{"compound": "HfSiO4", "space_group": "I41/amd", "system": "vacancy of O next to a vacancy of O, charge +2, atom: Hf with 6 O at 2.09 to 2.15 Å, 2.4 Å from the defect", "method": "r2SCAN ΔSCF", "remark": "such values missed their lab check, which had only other elements; the frozen core may make Hf's shifts 10 to 20% too large", "core-level Hf 4f binding-energy shift (relative to the perfect crystal) [eV]": 0.73, "initial-state part of the Hf 4f shift (relative to the perfect crystal) [eV]": 0.82, "final-state (screening) part of the Hf 4f shift (relative to the perfect crystal) [eV]": -0.09}
{"compound": "α-Al2O3", "system": "complex formed by an O vacancy and substitutional Hf on the Al site, charge -3, atom: Hf with 5 O at 2.10 to 2.35 Å and 3 Al at 2.51 to 2.56 Å, part of the defect", "method": "r2SCAN ΔSCF", "remark": "such values missed their lab check, which had only other elements; the frozen core may make Hf's shifts 10 to 20% too large", "core-level Hf 4f binding-energy shift (relative to Hf on Al's site at charge +1) [eV]": -6.24, "initial-state part of the Hf 4f shift (relative to Hf on Al's site at charge +1) [eV]": -5.35, "final-state (screening) part of the Hf 4f shift (relative to Hf on Al's site at charge +1) [eV]": -0.89}
{"compound": "Pt(111)/a-HfO2/Pt(111)", "system": "Hf atom (bonded to 5 O at 2.03 to 2.12 Å and 2 Pt at 2.95 to 3.15 Å; 4.2 Å from the defect's centre; 2.7 Å into the amorphous HfO2 from the electrode's outer plane) at H on O's site (1.9 Å into the amorphous HfO2 from the electrode's outer plane) in a stack", "method": "LAK ΔSCF on r2SCAN geometries", "remark": "atoms' shifts narrowly missed their lab check; one small model of the interface; the stack has a lower, rebuilt form; includes a wider rearrangement of the stack; atoms move off their sites; the shift's zero is unsure by a few tenths of an eV; the frozen core made Hf's shifts 21% too large in test molecules", "core-level Hf 4f binding-energy shift (relative to the mean line 3 to 5.5 Å from the metal in the amorphous HfO2 without the defect) [eV]": -0.38}
{"compound": "HfSiO4 on Si(001)", "system": "Hf atom (bonded to 5 O at 1.93 to 2.77 Å and 1 Si at 2.79 Å; 1.6 Å from the defect's centre; 1.7 Å into the amorphous HfSiO4 from the interface) at an O vacancy (charge 0; 0.4 Å into the amorphous HfSiO4 from the interface) in a stack", "method": "r2SCAN ΔSCF on HSE06 geometries", "remark": "atoms' shifts narrowly missed their lab check; one small model of the interface; the frozen core made Hf's shifts 21% too large in test molecules", "core-level Hf 4f binding-energy shift (relative to the same atom without the defect) [eV]": -0.61}
{"compound": "monoclinic HfO2", "space_group": "P2_1/c, #14", "system": "complex formed by substitutional Zr on the Hf site and substitutional F on the O site, charge +1, on the O site with 3 Hf at 2.04 to 2.14 Å, atom: Hf with 6 O at 2.04 to 2.22 Å and 1 F at 2.18 Å, 2.2 Å from the defect", "method": "HSE06 ΔSCF on r2SCAN geometries", "remark": "such values missed their lab check, which had only other elements; the frozen core may make Hf's shifts 10 to 20% too large", "core-level Hf 4f binding-energy shift (relative to the perfect crystal) [eV]": 0.56}
{"compound": "TiN(111)/o-Hf0.5Zr0.5O2/TiN(111) capacitor with 5.6 excess O atoms/nm²", "system": "Hf atom (bonded to 5 O at 2.03 to 2.17 Å and 1 F at 2.15 Å; bonded to the added F; 3.0 Å into the orthorhombic Hf0.5Zr0.5O2 from the electrode's outer plane that the polarization points towards) at interstitial F (2.4 Å into the orthorhombic Hf0.5Zr0.5O2 from the electrode's outer plane that the polarization points towards) in a stack", "method": "LAK ΔSCF on r2SCAN geometries", "remark": "atoms' shifts narrowly missed their lab check; one small model of the interface; the oxide has a head-to-head domain wall; without the defect, a final state screened by an electron from the metal, up to 1 eV under the poorly screened one; a final state screened by an electron from the metal, up to 1 eV under the poorly screened one; the frozen core made Hf's shifts 21% too large in test molecules", "core-level Hf 4f binding-energy shift (relative to the same atom without the defect) [eV]": 0.01}
{"compound": "orthorhombic Hf0.5Zr0.5O2(100) on amorphous SiO2", "system": "Hf atom (bonded to 6 O at 1.92 to 2.71 Å and 1 Si at 2.60 Å; 2.2 Å from the defect's centre; 1.2 Å into the orthorhombic Hf0.5Zr0.5O2 from the interface) at an O vacancy (charge -2; 0.4 Å into the orthorhombic Hf0.5Zr0.5O2 from the interface) in a stack", "method": "HSE06 ΔSCF", "remark": "atoms' shifts narrowly missed their lab check; one small model of the interface; the alloy is an ordered stand-in; the frozen core made Hf's shifts 21% too large in test molecules", "core-level Hf 4f binding-energy shift (relative to the mean line inside the orthorhombic Hf0.5Zr0.5O2 without the defect) [eV]": -1.79}
{"compound": "amorphous HfO2 film on a monolayer of WS2", "system": "Hf atom (bonded to 6 O at 2.06 to 2.36 Å; 2.1 Å from the defect's centre; 5.4 Å into the amorphous HfO2 from the interface) at an O vacancy (charge 0; 6.2 Å into the amorphous HfO2 from the interface) in a stack", "method": "r2SCAN ΔSCF on HSE06+D3(BJ) geometries", "remark": "atoms' shifts narrowly missed their lab check; one small model of the interface; the frozen core made Hf's shifts 21% too large in test molecules", "core-level Hf 4f binding-energy shift (relative to the same atom without the defect) [eV]": -0.67}
{"compound": "amorphous HfO2 on amorphous InGaZn4O7", "system": "Hf atom (bonded to 5 O at 1.96 to 2.32 Å and 1 N at 2.31 Å; bonded to the added N; 0.5 Å into the amorphous HfO2 from the interface) at an O vacancy with added N (charge +2; spin moment 1 μB; 0.6 Å into the amorphous HfO2 from the interface) in a stack", "method": "HSE06 ΔSCF", "remark": "atoms' shifts narrowly missed their lab check; one small model of the interface; the mean of any spin-split line; includes a wider rearrangement of the stack; the frozen core made Hf's shifts 21% too large in test molecules", "core-level Hf 4f binding-energy shift (relative to the same atom without the defect) [eV]": -0.10}